| formula | system | functional | remark | result |
|---|---|---|---|---|
| Cl-covered Si(110) | reaction GeH2(g) + Cl* → GeH2Cl* (insertion in a surface bond) at a surface Si atom, 1.25 nm² slab cell | transition-state theory on r2SCAN+rVV10 | not checked against measurements; includes the strain of a crowded layer | common logarithm of the rate constant in s⁻¹ for the adsorbed reactant to cross the barrier at 800 °C 8.3; common logarithm of the rate constant in s⁻¹ for the adsorbed reactant to cross the barrier at 1000 °C 8.7 |
| amorphous SiO2 with 4.1 OH per nm² | reaction O-H* + O-Mg(C5H5)* → (O)2Mg* + CpH (later ligand exchange; following O-H* + MgCp2 → O-Mg(C5H5)* + CpH; the grafted Mg is bonded to one O and one OH of the surface), 1.45 nm² cell | transition-state theory on RPBE//r2SCAN+rVV10 | r2SCAN+rVV10 missed its lab check on barriers; one patch of a glass that a learned potential made; the products lie above the transition state | log10 of the rate coefficient for crossing the barrier, in s⁻¹, at 100 °C 5.8; log10 of the rate coefficient for crossing the barrier, in s⁻¹, at 200 °C 7.3; log10 of the rate coefficient for crossing the barrier, in s⁻¹, at 300 °C 8.2; log10 of the rate coefficient for crossing the barrier, in s⁻¹, at 400 °C 8.9 |
| H/Si(110) surface, H-covered everywhere but the reaction site | reaction CH3* + H* → CH4(g) (recombinative desorption) at two bonded surface atoms (Ge-CH3 and Ge-H), 1.25 nm² slab cell | transition-state theory on HSE06-D3(BJ)//r2SCAN+rVV10 with a ωB97M-V cluster correction | r2SCAN+rVV10 missed its lab check on barriers | log₁₀ of the first-order rate constant for crossing the barrier from the start of the path, in s⁻¹, at 400 °C -7.6; log₁₀ of the first-order rate constant for crossing the barrier from the start of the path, in s⁻¹, at 600 °C -2.7; log₁₀ of the first-order rate constant for crossing the barrier from the start of the path, in s⁻¹, at 800 °C 0.4; log₁₀ of the first-order rate constant for crossing the barrier from the start of the path, in s⁻¹, at 1000 °C 2.5 |